Within optB88-vdW//r2SCAN+rVV10, the reaction [C2H5S]* + MoCl5 → Cl* + [C2H5S]MoCl4 at a full inhibitor layer of ethanethiol (bound by EtSH → C2H5S* + ½ H2; 6.1 per nm²) on bare tungsten(110) (supercell area of 1.48 nm²) (remark: not checked against measurements) is found to have an apparent activation energy relative to the separated reactants of 0.74 eV, an energy of the adsorbed products relative to the separated reactants of 0.62 eV and an overall energy change of reaction from isolated reactants to isolated products of 1.35 eV.
The reaction SiH2(g) → SiH2* (addition to dangling bonds; the Si atom bridges the two sites) at two neighbouring atoms of a step's edge (bare Si and bare Si) on otherwise H-covered 4H-SiC(000-1) with bilayer steps (2.62 nm² cell) was studied in RPBE//r2SCAN+rVV10 (remark: r2SCAN+rVV10 missed its lab check on barriers; a spin crossing wasn't calculated; a structure isn't fully relaxed; its electronic state is in doubt; the saddle may be that of another motion), where its TS energy vs. separated reactants equals -2.06 eV.
Within optB88-vdW//r2SCAN+rVV10, the reaction Ru(EtCp)(dmpd) → Ru(EtCp)* + dmpd* (Ru(EtCp)(dmpd) = (2,4-dimethylpentadienyl)(ethylcyclopentadienyl)ruthenium) at a full inhibitor layer of butylphosphonic acid (bound by BuPO3H2 → PC4H10O3* + ½ H2; 5.6 per nm²), less one molecule per cell, on clean (100) surface of TiN (supercell area of 1.78 nm²) (remark: not checked against measurements; a surface atom is drawn up, over an unknown barrier; from a constrained structure, not a true saddle; its electronic state is in doubt) is found to have an apparent activation energy relative to the separated reactants of 7.05 eV, an activation energy from the adsorbed state of 7.97 eV and an inhibitor-induced shift in transition-state energy (inhibited minus uninhibited surface, each at its best site) of 7.06 eV.
Within r2SCAN+rVV10, the etch step (*O)3SnF + HF(g) → (*O)2SnF2···*OH (HF adding across the Sn-O back bond; Sn in place of the reacting Si atom) on α-cristobalite SiO2 cut along the (101) plane and hydroxylated to 4.9 Q³ Si–OH groups per nm² (in-plane cell area of 1.63 nm²) (remark: this method missed its lab check on barriers) is found to have an ETS (relative to separated reactants) of -0.40 eV and an energy barrier for the reverse reaction of 0.51 eV.
The reaction Mo(CO)6 → Mo(CO)5* + CO* on bare Pt(111) (1.07 nm² cell) was studied in rev-vdW-DF2//r2SCAN+rVV10 (remark: r2SCAN+rVV10 missed its lab check on barriers; its electronic state is in doubt), where its apparent activation energy relative to the separated reactants equals -2.16 eV.
Within optB88-vdW//r2SCAN+rVV10, the reaction Hf(NMe2)4 → HfC8H24N4(H)* (in which the surface's O-H bond parts, with what it took from the surface in brackets; Hf(NMe2)4 = tetrakis(dimethylamido)hafnium) at a full inhibitor layer of (dimethylamino)trimethylsilane (bound by SiMe3(NMe2) + H* → SiC3H9* + C2H7N; 2.5 per nm²) on amorphous HfO2 with 6.7 OH per nm² (1.19 nm² cell) (remark: not checked against measurements; one patch of a glass that a learned potential made) is found to have an apparent activation energy relative to the separated reactants of -0.78 eV, an activation energy from the adsorbed state of 0.44 eV and an inhibitor-induced shift in transition-state energy (inhibited minus uninhibited surface, each at its best site) of 1.50 eV.
Within ωB97M-V//r2SCAN+rVV10, the reaction O-AlMe2* + O3 → O-AlMe(OOOMe)* (oxidant's insertion; following O-H* + AlMe3 → O-AlMe2* + CH4; the grafted Al is bonded to one O and one OH of the surface) on hydroxyl-covered α-Al2O3(0001) surface bearing 15.3 bridging OH groups nm⁻² (surface supercell of 1.37 nm²) (remark: not checked against measurements; a barrierless path may exist; a lower path may exist; a spin crossing wasn't calculated; its electronic state is in doubt; one determinant describes ozone poorly) is found to have a TS energy vs. separated reactants of -1.02 eV and an activation energy for the back reaction of 2.74 eV.
The reaction Hf(NMe2)4 → C8H23HfN4* + H* (by C-H scission; Hf(NMe2)4 = tetrakis(dimethylamido)hafnium) at a full inhibitor layer of benzenethiol (bound by PhSH → C6H5* + S* + ½ H2; 1.9 per nm²) on bare ruthenium(0001) (supercell area of 1.57 nm²) was studied in r2SCAN+rVV10 (remark: not checked against measurements; the inhibitors move aside, over an unknown barrier), where its apparent activation energy relative to the separated reactants equals 0.36 eV, its activation energy from the adsorbed state equals 1.29 eV, its inhibitor-induced shift in transition-state energy (inhibited minus uninhibited surface, each at its best site) equals 3.93 eV and its energy of the adsorbed products relative to the separated reactants equals -0.45 eV.
Within optB88-vdW//r2SCAN+rVV10, the reaction O-H* + Hf(NMe2)4 → O-Hf(NMe2)3* + HNMe2 (Hf(NMe2)4 = tetrakis(dimethylamido)hafnium) at a full inhibitor layer of (dimethylamino)trimethylsilane (bound by SiMe3(NMe2) + H* → SiC3H9* + C2H7N; 2.0 per nm²), less one molecule per cell, on β-Si3N4(0001) with 6.0 OH and 6.0 NH per nm² (1.50 nm² cell) (remark: not checked against measurements; from a constrained structure, not a true saddle; the slab has a lower form) is found to have an apparent activation energy relative to the separated reactants of -1.47 eV, an activation energy from the adsorbed state of 0.10 eV and an inhibitor-induced shift in transition-state energy (inhibited minus uninhibited surface, each at its best site) of -0.34 eV.
The reaction Hf(NO3)4 → HfN4O12* (with its ring open) at a full inhibitor layer of aniline (bound by aniline → C6H6N* + ½ H2; 5.4 per nm²), less one molecule per cell, on bare copper(111) (supercell area of 1.48 nm²) was studied in rev-vdW-DF2//r2SCAN+rVV10 (remark: not checked against measurements; from a constrained structure, not a true saddle; the top may be a constrained point on the way into the layer), where its apparent activation energy relative to the separated reactants equals 1.67 eV.
The reaction O-[C3H9Si]* + MoO2Cl2 → O-MoOCl2(O[C3H9Si])* at a full inhibitor layer of (dimethylamino)trimethylsilane (bound by SiMe3(NMe2) + H* → SiC3H9* + C2H7N; 2.5 per nm²) on amorphous Si2N2O surface terminated with 1.7 NH2, 3.4 OH and 3.4 NH groups per nm² (supercell area of 1.18 nm²) was studied in HSE06-D3(BJ)//r2SCAN+rVV10 (remark: not checked against measurements; its edge-sharing tetrahedra may be unusually reactive; one patch of a glass that a learned potential made; the slab has a lower form), where its apparent activation energy relative to the separated reactants equals 1.32 eV, its activation energy from the adsorbed state equals 1.88 eV and its energy of the adsorbed products relative to the separated reactants equals -0.26 eV.
The reaction Si-O + H2O → Si-OH + H-O of one molecule with one Si-O bond in porous OSG (SiCOH) with CH3/Si = 2/3 (Si27C18O45H54 cell) (attack on Si bonded to 3 O and 1 C, cleaving one typical 1.62 Å bond to O that bridges 2 Si at 141°) was studied in rev-vdW-DF2 on r2SCAN+rVV10 geometries (remark: barely checked against measurements; the glass is a bond-switching model; probably about 0.2 eV too low, to judge by coupled cluster on molecules), where its saddle-point energy (isolated molecule + pristine glass taken as zero) equals 1.28 eV and its activation energy relative to the molecule's lowest-energy state next to the bond equals 1.61 eV.
The reaction Si-O + H2O → Si-OH + H-O of one molecule with one Si-O bond in amorphous Si4O5N2 (at one 1.62 Å bond picked as typical, with the attacked Si bonded to 4 O, and the leaving O to 2 Si at an angle of 128° to the bond) was studied in r2SCAN+rVV10 (remark: barely checked against measurements; a learned potential made the glass; probably about 0.2 eV too low, to judge by coupled cluster on molecules; the highest of 2 saddles), where its saddle-point energy (isolated molecule + pristine glass taken as zero) equals 1.59 eV and its activation energy relative to the molecule's lowest-energy state next to the bond equals 2.10 eV.
The reaction Si-O + H2O → Si-OH + H-O of one molecule with one Si-O bond in amorphous Al2SiO5 (at one 1.61 Å bond picked as typical, with the attacked Si bonded to 4 O, and the leaving O to 2 Si at an angle of 144° to the bond) was studied in PBE0-D3(BJ) on r2SCAN+rVV10 geometries (remark: barely checked against measurements; a learned potential made the glass; other bonds change too; probably about 0.2 eV too low, to judge by coupled cluster on molecules; the search is unsure in glasses with a metal; the highest of 2 saddles; a higher saddle may lie on the way), where its saddle-point energy (isolated molecule + pristine glass taken as zero) equals 1.35 eV.
Within optB88-vdW//r2SCAN+rVV10, the reaction O-H* + Ru(EtCp)2 → O-Ru(EtCp)* + EtCpH (Ru(EtCp)2 = bis(ethylcyclopentadienyl)ruthenium) at a full inhibitor layer of 3-hexyne (bound by hexyne + H* → C6H11*; 2.7 per nm²), less one molecule per cell, on a-TiO2 slab with 4.1 surface OH per nm² (supercell area of 1.46 nm²) (remark: not checked against measurements; an unconfirmed saddle; one patch of a glass that a learned potential made) is found to have an apparent activation energy relative to the separated reactants of 0.68 eV, an activation energy from the adsorbed state of 2.06 eV and an inhibitor-induced shift in transition-state energy (inhibited minus uninhibited surface, each at its best site) of 0.65 eV.
Within optB88-vdW//r2SCAN+rVV10, the reaction MoO2Cl2 → MoOCl2* + O* at a full inhibitor layer of butanal (bound by butanal → C4H7O* + ½ H2; 5.9 per nm²), less one molecule per cell, on bare molybdenum(110) (supercell area of 1.54 nm²) (remark: not checked against measurements; a higher saddle may lie on the way; the inhibitors move aside, over an unknown barrier) is found to have an apparent activation energy relative to the separated reactants of -2.20 eV and an inhibitor-induced shift in transition-state energy (inhibited minus uninhibited surface, each at its best site) of 2.43 eV.
The reaction Ru(tmm)(CO)3 → Ru(tmm)(CO)2* + CO (Ru(tmm)(CO)3 = tricarbonyl(trimethylenemethane)ruthenium) at a full inhibitor layer of butanethiol (bound by BuSH + OH* → C4H9S* + H2O; 3.1 per nm²) on a-Ta2O5 slab with 4.7 surface OH per nm² (supercell area of 1.27 nm²) was studied in optB88-vdW//r2SCAN+rVV10 (remark: not checked against measurements; from a constrained structure, not a true saddle; one patch of a glass that a learned potential made; the slab has a lower form), where its apparent activation energy relative to the separated reactants equals 0.88 eV, its activation energy from the adsorbed state equals 1.73 eV and its inhibitor-induced shift in transition-state energy (inhibited minus uninhibited surface, each at its best site) equals 0.34 eV.
Within optB88-vdW//r2SCAN+rVV10, the reaction Si-H* + Hf(MeCp)2Me2 → Si-Me* + HfH(MeCp)2Me (Hf(MeCp)2Me2 = dimethylbis(methylcyclopentadienyl)hafnium) on Si(100)-(2×1), with one H on each dimer atom (1.18 nm² cell) (remark: r2SCAN+rVV10 missed its lab check on barriers) is found to have an apparent activation energy relative to the separated reactants of 0.37 eV.
Within rev-vdW-DF2 on r2SCAN+rVV10 geometries, the reaction Si-OH + H2 → Si-H + H2O of one molecule with one Si-OH bond in amorphous SiO2 network averaging 1/6 OH group per Si atom (model stoichiometry Si36O75H6) (mean value for 3 representative bonds) (remark: barely checked against measurements; the glass is a bond-switching model; probably about 0.2 eV too low, to judge by coupled cluster on molecules) is found to have a saddle-point energy (isolated molecule + pristine glass taken as zero) of 2.22 eV and an activation energy relative to the molecule's lowest-energy state next to the bond of 2.19 eV.
The reaction SiMe3(NMe2) → SiMe3* + NMe2* (SiMe3(NMe2) = (dimethylamino)trimethylsilane) on hydroxylated monoclinic ZrO2(-111) with 4.5 bridging OH nm⁻² (supercell area of 1.33 nm²) was studied in optB88-vdW//r2SCAN+rVV10 (remark: r2SCAN+rVV10 missed its lab check on barriers; the saddle may be that of another motion), where its apparent activation energy relative to the separated reactants equals 0.19 eV.
The reaction Si-H + HF → Si-F + H2 of one molecule with one Si-H bond in a-SiCN:H with 39 at.% H (modeled as Si36N22C28H54) (single representative site, d(Si–H) = 1.47 Å, attacked Si coordination: 1 H + 3 N, leaving H coordination: 1 Si) was studied in r2SCAN+rVV10 (remark: barely checked against measurements; the glass is a bond-switching model; probably about 0.2 eV too low, to judge by coupled cluster on molecules), where its saddle-point energy (isolated molecule + pristine glass taken as zero) equals 1.11 eV and its activation energy relative to the molecule's lowest-energy state next to the bond equals 1.60 eV.
The reaction Hf-N + H2O → Hf-OH + H-N of one molecule with one Hf-N bond in amorphous Hf2Si2O5N2 (at one 2.12 Å bond picked as typical, with the attacked Hf bonded to 3 O and 2 N, and the leaving N to 1 Si and 2 Hf at angles of 99° and 135° to the bond) was studied in r2SCAN+rVV10 (remark: barely checked against measurements; a learned potential made the glass; probably about 0.2 eV too low, to judge by coupled cluster on molecules; the search is unsure in glasses with a metal; the attacked bond doesn't fully break), where its saddle-point energy (isolated molecule + pristine glass taken as zero) equals 0.63 eV and its activation energy relative to the molecule's lowest-energy state next to the bond equals 0.43 eV.